[DD-PBE0 on HSE06 geometries] monoclinic hafnium(IV) oxide, point defect Au_{i}, charge +2, spin 1/2, about Ci symmetry, nucleus: Hf with 7 O at 2.02 to 2.26 Å and 1 Au at 2.61 Å, 2.61 Å from the atom with the most spin, mean of 2 alike (remark: hardly checked against measurements for such a metal; this charge is never the stable one; the isotropic part lacks core polarization): A_iso(¹⁷⁷Hf) = -8.61 MHz, axial part (A∥ − A_iso)/2 of the ¹⁷⁷Hf hyperfine tensor = -0.57 MHz
[HSE] ordered Hf0.5Zr0.5O2 (Pc, no. 7), (Va_{O}–C_{O}) defect complex, polar orthorhombic phase, Hf and Zr in alternate (001) planes, charge -1, spin 1/2, on the O site with 1 Hf and 2 Zr at a mean 2.11 Å and the O site with 2 Hf and 2 Zr at a mean 2.19 Å, about C1 symmetry, nucleus: Hf with 5 O at 2.08 to 2.21 Å and 1 C at 2.12 Å, 3.93 Å from the atom with the most spin (remark: this charge is never the stable one; the isotropic part lacks core polarization): A_iso(¹⁷⁷Hf) = 23.6 MHz, axial part (A∥ − A_iso)/2 of the ¹⁷⁷Hf hyperfine tensor = 5.59 MHz
[HSE] hafnium(IV) silicate (I41/amd, no. 141), point defect Va_{Si}, charge -1, spin 1/2, about C1 symmetry, nucleus: Hf with 8 O at 2.08 to 2.26 Å, 3.08 Å from the atom with the most spin (remark: the isotropic part lacks core polarization): A_iso(¹⁷⁷Hf) = -4.60 MHz, axial part (A∥ − A_iso)/2 of the ¹⁷⁷Hf hyperfine tensor = 0.53 MHz